Calculated properties

Bi1 La1 Ni1(110) (F-43m, no. 216), 4.7 Å film
functional: r²SCAN
remark: doubtful: two programs disagree under PBEsol
separation of the closest pair of atoms: 2.372 angstrom

Sc6ZnSe5 (C2/m)
functional: r²SCAN
separation of the closest pair of atoms: 2.633 angstrom

Fe2 Ni5 (C2/c, no. 15)
functional: r²SCAN
separation of the closest pair of atoms: 2.441 angstrom

Nb3 Ta8 (C2/m, no. 12)
functional: r²SCAN
separation of the closest pair of atoms: 2.823 angstrom

C2 N2 Ti5 V3 (Cm, no. 8)
functional: r²SCAN
separation of the closest pair of atoms: 2.001 angstrom

ordered Cd0.4Zn0.6S (C2, no. 5)
functional: HSE06
separation of the closest pair of atoms: 2.351 angstrom

ordered Rb0.2K0.8F (C2/m, no. 12)
functional: HSE06
separation of the closest pair of atoms: 2.652 angstrom

Bi2Si2O7 (C2/m)
functional: HSE06
separation of the closest pair of atoms: 1.623 angstrom

Ba2 N3 Ta1 (C2/c, no. 15)
functional: HSE06
separation of the closest pair of atoms: 1.903 angstrom

ordered Sn0.4Ge0.6Te (Cm, no. 8)
functional: PBEsol
separation of the closest pair of atoms: 2.850 angstrom

Mg2V2O7 (magnesium pyrovanadate) (C2/m, no. 12)
functional: HSE06
separation of the closest pair of atoms: 1.679 angstrom

MgCu2SiSe3Te (Cm)
functional: HSE06
separation of the closest pair of atoms: 2.296 angstrom